Calculated properties

self-trapped holes (a peroxide at charge +2) in amorphous Ga2O3, mean over sites at the top of the valence band, Fermi level at the conduction band minimum, against the perfect film
functional: r2SCAN meta-GGA
remark: a learned potential made the glass; not checked against measurements, and a related check on crystals missed
formation energy (charge +2): 4.38 eV

hydroxylated (0001) surface of α-Al2O3 with a bridging OH density of 15.3 nm⁻², reaction O-H* + ZrCl4 → O-ZrCl3* + HCl (first ligand exchange), 1.37 nm² slab cell
functional: RPBE//r²SCAN+rVV10
remark: not checked against measurements
adsorption energy before reaction (negative if bound): -0.63 eV
reaction energy (from the separated reactants to the separated products, at the best site found): -0.56 eV

K adatom on a free-standing 1H-MoS2 monolayer containing a single top-layer S vacancy, adsorption geometry, approach from the underside
functional: r²SCAN+rVV10
Bader charge of K: 0.90 e
Hirshfeld moment of K: 0.00 μB
net spin moment: 1 μB
shortest K-S distance: 3.08 Å

clean Cu(111), surface Cu atom (bonded to H and 9 Cu; 0.1 Å above the adsorbate-free surface's top heavy atom) beside intact adsorbed SiHMe3, θ = 1.14 nm⁻²
functional: r²SCAN ΔSCF on r²SCAN+rVV10 geometries
remark: its lab check passed, but had no case like this
core-level Cu 2p3/2 binding energy (from the Fermi level, calibrated to one measured line): 932.81 eV
core-level Cu 2p3/2 binding-energy shift (relative to the substrate's own line): 0.00 eV
initial-state part of the Cu 2p3/2 shift (relative to the substrate's own line): 0.01 eV
final-state (screening) part of the Cu 2p3/2 shift (relative to the substrate's own line): -0.01 eV

In-Ga-Zn oxide (amorphous, 5:1:6 metal atomic ratio), O atom (bonded to 2 In and 2 Zn; 2.41 Å from the defect) at interstitial H (charge +1; as a hydroxyl; nearest metals Zn at 2.4 Å, Zn at 2.6 Å, In at 2.7 Å, In at 2.9 Å and Zn at 3.0 Å)
functional: r2SCAN meta-GGA
remark: not checked against measurements; a learned potential made the glass; without the cell's charged background, about 0.2 eV higher per unit of positive charge; with the core hole its sign may differ
initial-state O 1s binding-energy shift (relative to its element's mean in the defect-free film): 0.52 eV
initial-state O 1s binding-energy shift (relative to the same atom without the defect): 0.08 eV

Al-substituted InGaZnO4 (R3m, 11.1% of the In sublattice, 1.4×10²¹ cm⁻³), periodically doped crystal, Ga and Zn segregated by layer, neutral dopants, cell held at the pristine r2SCAN size and shape, no spin-orbit interaction
functional: r2SCAN meta-GGA
remark: not checked against measurements
band velocity relative to the undoped band's (corrected for the array's band folding, conduction band, at the level that one electron per dopant would reach): 0.98
spectral weight kept by the unfolded band (conduction band, at the level that one electron per dopant would reach): 98 %
share of the band on Al (conduction band, at the level that one electron per dopant would reach): 0.6 %
share of the band on the replaced atom before doping (conduction band, at the level that one electron per dopant would reach): 3.0 %

one-OH-one-H-per-dimer Si(100)-(2×1) with all OH on the same side of the row, after 2.5 nm⁻² of the OH is displaced by F, lateral cell area of 1.18 nm²
functional: r²SCAN+rVV10
remark: this method missed its lab check on level shifts
shift of the vacuum level from the unmodified surface (against the potential deep in the slab): 0.75 eV

the gas-phase reaction ZnMe2(py) → ZnMe2 + pyridine, py: pyridine
functional: a collision-limit estimate on r²SCAN-D4//PBE0-D3(BJ)
remark: not checked against measurements; at the collision or kT/h limit
log10 of an upper bound on the high-pressure rate constant in s⁻¹ (200 °C): 13.0

clean Ru(0001), B atom (bonded to 3 Cl, and to 3 Ru of the surface) of intact adsorbed BCl3, θ = 0.99 nm⁻²
functional: r²SCAN+rVV10
remark: at best metastable, as a reacted form is lower
bond length B-Cl: 1.91 Å
shortest bond length B-Ru (to the surface): 2.34 Å
longest bond length B-Ru (to the surface): 2.35 Å
height above the adsorbate-free surface's top heavy atom: 1.8 Å

MgF2(110), ligand transfer F* + Hacac → acac* + HF, which hands acac to a top Mg atom (originally bonded to 5 F), 1.58 nm² cell
functional: ωB97M-V//r²SCAN+rVV10
remark: not checked against measurements; the product has a lower form
reaction energy (from the separated reactants to the separated products): 0.45 eV
desorption energy of the gaseous product: 0.31 eV

an isolated pair of neutral Co and Mo atoms, lowest electronic state found, classical scattering by the repulsive part of the potential, Mo striking Co at rest, by laboratory energy
functional: scalar-relativistic r²SCAN
remark: not checked against measurements
nuclear stopping cross section (at 263 eV): 445 eV Å²
nuclear stopping cross section (at 788 eV): 871 eV Å²
nuclear stopping cross section (at 2628 eV): 1680 eV Å²
nuclear stopping cross section (at 7884 eV): 2700 eV Å²

the reaction AlCl3* + ScCl3* → AlCl4* + ScCl2* on Al/Sc-terminated Al3Sc(111)
functional: optB88-vdW//rev-vdW-DF2
remark: this method puts whole depositions too far uphill
reaction energy (each species adsorbed separately): 1.25 eV

amorphous SiO2 with 4.1 OH per nm², reaction [C2F3O2]* + Hf(NMe2)4 → NMe2* + [C2F3O2]Hf(NMe2)3 (Hf(NMe2)4 = tetrakis(dimethylamido)hafnium) at a full inhibitor layer of CF3COOH (bound by CF3COOH + OH* → C2O2F3* + H2O; 3.4 per nm²), less one molecule per cell,, 1.45 nm² cell, gas at 10 Pa
functional: transition-state theory on optB88-vdW//r²SCAN+rVV10
remark: not checked against measurements; a higher saddle may lie on the way; an unconfirmed saddle; one patch of a glass that a learned potential made; the slab has a lower form; with estimated vibrations
Arrhenius activation energy of the reaction from the adsorbed state (250 °C): 0.23 eV
log10 of the rate constant of the reaction from the adsorbed state in s⁻¹ (250 °C): 7.6
log10 of the reverse rate constant in s⁻¹ (250 °C): 6.2
log10 of the reaction probability per collision (250 °C): -2.9

Ge(100)-(2×1), with one OH and one H on each dimer, and every OH on the same side of the row, reaction O-H* + SiH2(NEt2)2 → O-SiH2(NEt2)* + HNEt2 (first ligand exchange), 1.28 nm² cell
functional: HSE06-D3(BJ)//r²SCAN+rVV10
remark: not checked against measurements
adsorption energy before reaction (negative if bound): -0.93 eV
reaction energy (from the separated reactants to the separated products): -0.99 eV
reaction energy (from the separated reactants to the separated products, at the best site found): -1.09 eV
reaction energy (from the separated reactants to the adsorbed products, before desorption): -1.42 eV
desorption energy of the gaseous product: 0.43 eV

zincblende gallium arsenide, fluorine atom occupying an arsenic lattice site, charge +1, spin 1/2, about Cs symmetry, nucleus: Ga with 4 As at 2.45 to 2.47 Å, 4.06 Å from the atom with the most spin
functional: HSE06 hybrid DFT
remark: this charge is never the stable one
net spin on the atom (in its Voronoi cell): 0.021 electrons
net s spin on the atom (in its PAW sphere): 0.007 electrons
net p spin on the atom (in its PAW sphere): 0.010 electrons
net d spin on the atom (in its PAW sphere): 0.002 electrons

the gas-phase ion-pair formation e⁻ + Si2H5Cl → SiH2ClSiH2⁺ (rearranged) + H⁻ + e⁻, parent molecule: chlorodisilane
functional: r²SCAN-D4//ωB97X-D3(BJ)
remark: not checked against measurements
thermochemical threshold energy at 0 K: 10.26 eV

In-Ga-Zn oxide (amorphous, 3:1:2 metal atomic ratio), In atom (bonded to 5 O; 3.70 Å from the defect) at an O vacancy holding one H (charge +1; as H on metal; the missing O was bonded to 1 In, 1 Ga and 2 Zn; nearest metals Zn at 2.0 Å, Zn at 2.0 Å, In at 2.5 Å, Ga at 2.9 Å and Ga at 3.2 Å)
functional: r2SCAN meta-GGA
remark: such values missed their lab check, which had only other elements; a learned potential made the glass
quadrupole coupling C_Q of ¹¹⁵In: 225 MHz
field-gradient asymmetry η: 0.58

4-layer stack of BN in Ab Bc Cb Ba stacking, stacking listed bottom to top, anions in uppercase
functional: HSE06 on r²SCAN+rVV10 geometries
remark: not checked against measurements
valence band maximum relative to the vacuum above (at K): -6.396 eV
share of the valence band maximum on layer 1 from the bottom: 100 %
share of the valence band maximum on layer 2 from the bottom: 0.00 %
share of the valence band maximum on layer 3 from the bottom: 0.00 %
share of the valence band maximum on layer 4 from the bottom: 0.00 %
conduction band minimum relative to the vacuum above (at M): -0.888 eV

gas-phase reaction CF2CCHCCF → CF2CCCCF + H
functional: RPBE//PBE0-D3(BJ)
reaction enthalpy at 298 K: 303.2 kJ/mol

MoCl5 precursor or reactant on an unpassivated monoclinic WO3(001) surface, intact molecule, surface coverage 0.92 nm^-2
functional: rev-vdW-DF2//r²SCAN+rVV10
remark: not checked against measurements
adsorption energy (negative if bound): -1.18 eV

the gas-phase dissociation GeMeF3⁻ → GeMeF2⁻ + F
functional: ωB97M-V//ωB97X-D3(BJ)
remark: not checked against measurements
dissociation energy at 0 K: 3.40 eV

freestanding (112)-oriented tetragonal HfO2 (P42/nmc) thin film with a thickness of 8 cation layers, Miller indices referred to a 3.6 × 3.6 × 5.2 Å cell, 1 HF adsorbed per 36 Å² surface cell on each side
functional: HSE06 on r²SCAN+rVV10 geometries
remark: not checked against measurements; it may have no barrier to the lower form; sensitive to the arrangement of H; only metastable; the k-mesh can miss a band edge
electron affinity (from the bulk band edge, mean of both faces): 3.30 eV

zincblende aluminum arsenide, oxygen in an interstitial position, q = -2, no scattering by free electrons or holes
functional: HSE06 (partly with r²SCAN force constants) + T-matrix and Boltzmann transport
remark: the same calculation in r2SCAN missed its lab check on dopants that give free carriers; the defect's scattering is probably a little low
lattice thermal conductivity at 300 K (1e17 defects/cm³): 99.7 W/(m K)
lattice thermal conductivity at 300 K (1e18 defects/cm³): 96.1 W/(m K)
lattice thermal conductivity at 300 K (1e19 defects/cm³): 74.3 W/(m K)
lattice thermal conductivity at 300 K (1e20 defects/cm³): 33.9 W/(m K)
lattice thermal conductivity at 300 K (1e21 defects/cm³): 11.9 W/(m K)

the gas-phase reaction SiH3(NiPr2) → SiH(NiPr2) + H2
functional: PBE0-D3(BJ)
magnitude of the transition state's imaginary frequency: 1199 cm-1
shortest Si-H distance in the transition state (breaking bond): 1.528 Å
longest Si-H distance in the transition state (breaking bond): 1.677 Å
H-H distance in the transition state (forming bond): 1.148 Å

hafnium nitride (Fm-3m, No. 225), vacancy-assisted zinc migration, replacing nitrogen, paired with a vacancy on the N sublattice, rich limits from elemental solids or vacancy formation energy falling to zero, secondary compounds ignored
functional: PBEsol on r²SCAN geometries
remark: the same calculation in r2SCAN missed its lab check; diffusion in real samples may be far faster
activation energy of diffusion with equilibrium vacancies (Hf-rich): 3.27 eV
activation energy of diffusion with equilibrium vacancies (N-rich): 5.17 eV

amorphous In-Ga-Zn oxide (In:Ga:Zn = 10:1:1), O atom (neighbours Ga at 1.93 Å (which has 4 O), In at 2.02 Å (5 O), In at 2.09 Å (5 O); 2.4 Å from the defect) at an O vacancy holding two H (charge 0; as two H on metals; the missing O was bonded to 2 In, 1 Ga and 1 Zn; nearest metals Ga at 2.2 Å, Zn at 2.2 Å, In at 2.2 Å, In at 2.3 Å and In at 3.6 Å)
functional: LAK on r²SCAN geometries
remark: such values missed their lab check; a learned potential made the glass
quadrupole coupling C_Q of ¹⁷O: 5.78 MHz
field-gradient asymmetry η: 0.28

oxygen interstitial in melt-quenched amorphous InGaZnO4 (270 K/ps), at a site where it rests at charge 0 as a peroxide ion, with O bonded to Ga at 1.98 Å, Ga at 2.12 Å, and O bonded to In at 2.09 Å, In at 2.22 Å
functional: HISS
remark: a learned potential made the glass; not checked against measurements, and a related check on crystals missed; a single hole may be bound too weakly; one site in one model; a lower form of another sort isn't counted
transition level below conduction band (0/-1): 1.07 eV
transition level below conduction band (-1/-2): 2.25 eV
transition level above valence band (0/-1): 2.12 eV
transition level above valence band (-1/-2): 0.94 eV

isolated neutral K–Ir diatomic system, lowest state found, classical two-body scattering using the repulsive portion of V(R), COM collision energy
functional: scalar-relativistic MP2
remark: not checked against measurements; far from CCSD(T), as second order isn't enough
momentum-transfer cross section (at 100 eV): 4.11 Å²
momentum-transfer cross section (at 300 eV): 2.63 Å²
momentum-transfer cross section (at 1000 eV): 1.48 Å²
momentum-transfer cross section (at 3000 eV): 0.771 Å²

the gas-phase reaction B(vinyl)Cl2 → BHCl2 + C2H2
functional: CCSD(T)//PBE0-D3(BJ)
remark: not checked against measurements
reaction enthalpy at 298 K: 196.7 kJ/mol

gas-phase dissociative ionization e⁻ + GeMe3(NCO) → GeMe2(NCO)⁺ + CH3 + 2 e⁻
functional: PBE0-D3(BJ)//ωB97X-D3(BJ)
remark: not checked against measurements
thermochemical threshold energy at 0 K: 10.14 eV

bare monoclinic ZrO2(-111), Cl atom (in ClMoO2; bonded to Mo) of the adsorbed product of the step MoO2Cl2 → MoO2Cl* + Cl*, coverage 0.75 per nm²
functional: PBEsol ΔSCF on r²SCAN+rVV10 geometries
remark: its lab check passed, but had no case like this; the product may have lower forms
core-level Cl 2p3/2 binding energy (from the vacuum level of the adsorbate-free surface, calibrated to one measured line): 204.67 eV

clean W(110), MoCl5 adsorbed on a full inhibitor layer of hexafluoroacetylacetone (enol) (bound by Hhfac → C5HO2F6* + ½ H2; 2.0 per nm²), lateral cell area: 1.48 nm²
functional: transition-state theory on rev-vdW-DF2//r²SCAN+rVV10
remark: not checked against measurements; with estimated vibrations
Arrhenius activation energy of molecular desorption (400 °C): 2.31 eV
log10 of the rate constant of molecular desorption in s⁻¹ (250 °C): -3.6
log10 of the rate constant of molecular desorption in s⁻¹ (400 °C): 1.4
log10 of the rate constant of molecular desorption in s⁻¹ (550 °C): 4.5